Computed values

According to PBEsol+DMFT, L21 TiCo<sub>2</sub>Al has a largest lasting moment of a d shell in the paramagnet of 0.354 μB and a largest instantaneous moment of a d shell of 1.582 μB. According to PBEsol+DMFT, a Rb<sub>Ba</sub> center in BaFeO<sub>3</sub> [Pm-3m, no. 221] (substituted fraction x = 1/7) has a largest lasting moment of a d shell in the paramagnet of 3.748 μB and a largest instantaneous moment of a d shell of 3.913 μB. At the PBEsol+DMFT level, a neutral V<sub>Pt</sub> center (next to 8 Fe and 4 Ni) in Fe<sub>3</sub>Pt<sub>2</sub>Ni<sub>3</sub> [P4mm, no. 99] (32-atom supercell) shows a largest lasting moment of a d shell in the paramagnet of 2.663 μB and a largest instantaneous moment of a d shell of 2.852 μB. According to PBEsol+DMFT, the (10-10) NbMnAs surface [P-62m, no. 189] (thickness t = 11.1 Å) (remark: not the ground state) has a largest lasting moment of a d shell in the paramagnet of 3.091 μB and a largest instantaneous moment of a d shell of 3.337 μB. At the PBEsol+DMFT level, a Ga<sub>Zn</sub> center (4-fold site) in CrZnSF<sub>5</sub> [P1, no. 1] (substituted fraction x = 1/4) shows a largest lasting moment of a d shell in the paramagnet of 2.937 μB and a largest instantaneous moment of a d shell of 3.015 μB. According to PBEsol+DMFT, a neutral Ar<sub>i</sub> center in FeZnSnO<sub>4</sub> [Imma, no. 74] (28-atom supercell) has a largest lasting moment of a d shell in the paramagnet of 3.851 μB and a largest instantaneous moment of a d shell of 3.872 μB. According to PBEsol+DMFT, VPt<sub>12</sub>Au<sub>3</sub> [P4/mmm, no. 123] has a largest lasting moment of a d shell in the paramagnet of 0.587 μB and a largest instantaneous moment of a d shell of 1.935 μB. According to PBEsol+DMFT, a Pd<sub>Pt</sub> center (next to 8 Pt and 4 Y) in YCrPt<sub>6</sub> [P4/mmm, no. 123] (substituted fraction x = 1/24) has a largest lasting moment of a d shell in the paramagnet of 3.797 μB and a largest instantaneous moment of a d shell of 3.983 μB. At the PBEsol+DMFT level, a (101) film of Hf3Ru2Pd (about 12 Å thick ({310} on the underlying cubic axes)) shows a largest lasting moment of a d shell in the paramagnet of 0.084 μB, a largest instantaneous moment of a d shell of 1.473 μB and a mass enhancement of the quasiparticles of 1.041. At the PBEsol+DMFT level, RuPtP [F-43m, no. 216] shows a largest lasting moment of a d shell in the paramagnet of 0.062 μB, a largest instantaneous moment of a d shell of 1.458 μB and a mass enhancement of the quasiparticles of 1.112. At the PBEsol+DMFT level, a Si<sub>Mg</sub> center in wolframite-type magnesium molybdate (12.5% Si substitution) shows a largest lasting moment of a d shell in the paramagnet of 0.814 μB and a largest instantaneous moment of a d shell of 1.642 μB. According to PBEsol+DMFT, a Ni<sub>Pd</sub> center in Ti<sub>6</sub>PdSb [Pm-3, no. 200] (substituted fraction x = 1/4) has a largest lasting moment of a d shell in the paramagnet of 0.181 μB and a largest instantaneous moment of a d shell of 1.679 μB. At the PBEsol+DMFT level, Ni substituting for Pt in Ir3Pt [P4/mmm] (1 in 8) shows a largest lasting moment of a d shell in the paramagnet of 0.298 μB and a largest instantaneous moment of a d shell of 1.060 μB. At the PBEsol+DMFT level, a neutral Al<sub>Mn</sub> center in LaMn<sub>2</sub>Al<sub>2</sub>C [P4/mmm, no. 123] (24-atom supercell) shows a largest lasting moment of a d shell in the paramagnet of 1.120 μB and a largest instantaneous moment of a d shell of 2.212 μB. At the PBEsol+DMFT level, the (110) Ti<sub>4</sub>Al<sub>5</sub> surface [I4/mmm, no. 139] (thickness t = 6.1 Å) shows a largest lasting moment of a d shell in the paramagnet of 0.441 μB, a largest instantaneous moment of a d shell of 1.738 μB and a mass enhancement of the quasiparticles of 1.391. According to PBEsol+DMFT, a Nb<sub>Ge</sub> center in alpha-germanium monoselenide [Pnma, no. 62] (12.5% Nb substitution) has a largest lasting moment of a d shell in the paramagnet of 0.856 μB and a largest instantaneous moment of a d shell of 1.929 μB.